Simulation summary

[DFT-LDA] wurtzite AlN alloyed with Sc at 41.7% of cation sites, with Sc filling contiguous (0001) planes in turn, relaxed lattice, Al28Sc20N48 simulation cell, single ferroelectric domain: piezoelectric constant d33 = 17.9 pm/V, piezoelectric constant d31 = -7.2 pm/V, piezoelectric constant d15 = -4.8 pm/V, piezoelectric constant d33,f of a clamped film (along c) = 8.85 pm/V
[r2SCAN-D4//ωB97X-D3(BJ)] gaseous MoO2ClBr, name: bromochlorodioxomolybdenum (remark: not checked against measurements): vertical ionization energy = 11.18 eV, adiabatic ionization energy = 11.13 eV, vertical electron affinity = 1.76 eV, adiabatic electron affinity = 2.45 eV, anion vertical detachment energy = 2.81 eV
[RPBE on r2SCAN geometries] Ti2CN in I41/amd, no. 141, Cu diffusion by exchange with a vacancy, ordered alloy, substitutional on the Ti site, paired with a Ti vacancy (remark: the same calculation in r2SCAN missed its lab check): activation energy of diffusion at a fixed vacancy concentration = 3.20 eV
[ωB97M-V//r2SCAN+rVV10] CH3F adsorbed on bare anatase TiO2(101), coverage 0.86 per nm², intact (remark: not checked against measurements): adsorption energy (negative if bound) = -0.67 eV